| Crystal | Symmetry | Case | Functional | Remark | Result |
|---|---|---|---|---|---|
| AuCu$_2$Zn | - | (110) thin film, t$_{film}$ ≈ 9 Å, surface ∥ parent {101}_tet, Cd replacing the outermost Au | HSEsol | - | calculated band gap 0.00 eV |
| W3Se2Te4 | P-6m2 | neutral W vacancy (next to 6 Se), 36-atom cell | r²SCAN+rVV10 | doubtful: the moment doesn't fit the electron count, so bands are partly filled on this k-mesh | net spin moment of the cell 1.826 μB; largest spin moment on one atom 0.280 μB |
| GeSi$_2$ | P2$_1$/m | (010) surface plane, H-terminated 7.8 Å slab | SevenNet-0 (machine-learned potential) | - | surface energy relative to the bulk and H2 molecules 0.077 J/m² |
| In$_4$SbTe$_3$ | I4/mmm | (100) surface plane, d$_{slab}$ = 15.3 Å | DFT (LDA) | - | calculated band gap 0.00 eV |
| SrRhAs | P6$_3$/mmc | - | HISS | - | density of states within about 0.4 eV of the Fermi level 0.688 states/eV per atom |
| Ta2PtPd4 | C2/m | (100) surface, 8.9 Å film | hybrid DFT (HSE06) | - | work function 4.56 eV |
| SrNiGa3 | I4mm | (100) surface, 10.7 Å film | DFT (r2SCAN) | doubtful | density of states within about 0.2 eV of the Fermi level 0.560 states/eV per atom |
| perite PbBiO$_2$Cl | - | (110) surface plane, d$_{slab}$ = 20.4 Å | PET-MAD-S 1.6+D3(BJ) (machine-learned potential) | - | surface energy 0.59 J/m² |
| TaNb2 | - | (001) film, about 10 Å thick | DFT (PBEsol) | - | calculated band gap 0.00 eV |
| Sr$_3$Ni$_3$Ga$_4$ | R3m | (11-20) surface plane, d$_{slab}$ = 20.5 Å | hybrid DFT (HSE06) | - | calculated band gap 0.00 eV |
| CsYbCoS$_3$ | Cmcm | neutral Yb$_{\mathrm{i}}$ defect, pure-element reservoirs, 36-atom supercell | SevenNet-l3i5 (machine-learned potential) | - | formation energy -3.08 eV |
| VSiC2 | P3m1 | neutral C vacancy (site 4 of 6), 48-atom cell, from the pure elements | r²SCAN-L | doubtful: it includes the strain energy of another functional's geometry | formation energy 2.38 eV |
| Ta2Cr2MoFe | C2/m | - | DFT (PBEsol) | - | density 12.17 g/cm³; mean distance to the nearest neighbour 2.579 Å; lattice constant a 8.474 Å; lattice constant b 4.856 Å; lattice constant c 4.976 Å; β of the conventional cell 124.6 ° |
| Cs$_5$H$_4$Br | C2/m | neutral V$_{\mathrm{H}}$ defect (site 2 of 2), simulation box of 30 atoms | DSH | - | calculated widest gap near the Fermi level 2.979 eV; calculated gap between filled and empty levels 2.188 eV; net spin moment of the cell 1 μB; largest spin moment on one atom 0.025 μB |
| Sc$_3$Pd$_2$ | P4/mmm | (110) surface plane, d$_{slab}$ = 9.2 Å | N12 | - | work function 3.10 eV |
| SrZn | Pnma | (001) surface plane, d$_{slab}$ = 9.3 Å | r²SCAN-L | - | work function 2.64 eV |
| TiWCu | - | (100) thin film, ca. 8 Å thick, in the ordered crystal's own setting, outermost Cu sites occupied by Ag | N12 | doubtful | work function 3.63 eV |
| Lu2Te3 | R-3 | (11-20) surface, 7.3 Å film | DFT (PBEsol) | - | ionization energy 5.08 eV |
| manganese monogermanide (MnGe) | P2$_1$3 | - | DFT (r2SCAN) | doubtful | volume 13.8 Å³ per atom |
| ditungsten trinitride (W$_2$N$_3$) | Cm | neutral W$_{\mathrm{i}}$ defect, simulation box of 30 atoms | vdW-DF2 | doubtful: the average over energy may be far from the value at the Fermi level itself, and can even change the other way | density of states within about 0.4 eV of the Fermi level 0.229 states/eV per atom |
| Hf$_2$ZrNi | P4/mmm | - | TM | - | density of states within about 0.4 eV of the Fermi level 0.983 states/eV per atom |
| La2Pd4ZnAl3 | C222 | Ge substituting for Al (4-fold site), 1 in 9 | hybrid DFT (HSE06) | doubtful: it relaxed to a cell whose proportions differ from the given one's by over 8% | substitution energy -0.21 eV |
| BaAuGa2 | Cmcm | - | DFT (PBEsol) | without LO-TO splitting | highest zone-center phonon 180 cm⁻¹ |
| LiFeSn2O6 | R3 | - | DFT (PBEsol) | doubtful | electron effective mass 3.06 electron masses |
| AgPdZnSi2 | C2 | - | r²SCAN+D3(BJ)-ATM | - | density of states within about 0.4 eV of the Fermi level 0.259 states/eV per atom |
| HfTi$_2$Zn$_3$ | P4/mmm | - | HSE12 | - | calculated band gap 0.00 eV |
| Hf$_2$RuSi$_2$ | C2/m | - | PET-OMAD-S (machine-learned potential) | - | formation energy -0.92 eV per atom |
| Co$_2$Pt$_2$Ni$_5$ | C2/m | - | DFT (r2SCAN) | - | lattice constant a 10.79 Å; lattice constant b 3.629 Å; lattice constant c 5.725 Å; density 12.53 g/cm³; mean distance to the nearest neighbour 2.479 Å; β of the conventional cell 108.6 ° |
| BaMg$_2$Si$_2$ | I4/mmm | (100) surface plane, d$_{slab}$ = 9.2 Å | vdW-DF-cx | doubtful: it includes the strain energy of another functional's geometry | surface energy 1.13 J/m² |
| TiMoSe$_3$Te | P3m1 | P$_{\mathrm{Se}}$ defect (site 2 of 3), on 1 of 12 sublattice sites | r²SCAN+rVV10 | - | lattice constant a 3.463 Å; lattice constant c 12.98 Å; mean distance from the doped site to its 3 nearest neighbours 2.387 Å; change in volume per atom -0.602 % |
| NiPd$_5$Si$_3$ | Amm2 | - | DFT (LDA) | - | density of states within about 0.4 eV of the Fermi level 0.256 states/eV per atom |
| La$_3$Ni$_2$N$_3$SbP | Cmcm | - | r²SCAN+rVV10 | doubtful: it includes the strain energy of another functional's geometry | energy of mixing from La3Ni2N3P2 and La3Ni2N3Sb2 in the I4/mmm structure 14.45 meV/atom |